Calculations on SnSi2O6 (C2) with r2SCAN yield a mean distance from the Sn site to its 4 nearest neighbours of 1.934 Å. With PBEsol, we obtain for Ge2SnN4 (Pm) a mean distance from the Sn site to its 4 nearest neighbours of 2.017 Å. Calculations on Sn3Si5 (tin silicide) (Pm) with r2SCAN yield a mean distance from the Sn site to its 4 nearest neighbours of 2.626 Å. Calculations on SnSiO4 (C2) with PBE yield a mean distance from the Sn site to its 4 nearest neighbours of 1.963 Å. Calculations on Ge3Sn (Cm) with PBE yield a mean distance from the Sn site to its 4 nearest neighbours of 2.653 Å. Calculations on SnCO4 (P21) with PBEsol yield a mean distance from the Sn site to its 4 nearest neighbours of 2.027 Å.